Os3AlSi2 (P-3m1) | r²SCAN | bulk modulus: 300 GPa